Q: What does r²SCAN+U give for BaMnMoO6 (space group P312)?
A: The closest Mn–O contact distance is 1.90 Å, the closest Mo–O contact distance is 1.91 Å and the closest Ba–O contact distance is 2.69 Å.

Q: What does r²SCAN+rVV10 give for Pb4KS5 (space group #12)?
A: The closest Pb–S contact distance is 2.84 Å and the closest K–S contact distance is 3.07 Å.

Q: What does r²SCAN+rVV10 give for Zn2SrSb2 (space group #62)?
A: The closest Zn–Sb contact distance is 2.62 Å and the closest Sr–Sb contact distance is 3.38 Å.

Task: estimate the r²SCAN result for Sn2PdRh3La2 (space group #156).
Answer: closest Rh–Sn contact distance 2.68 Å, closest Pd–Sn contact distance 2.75 Å and closest La–Rh contact distance 2.98 Å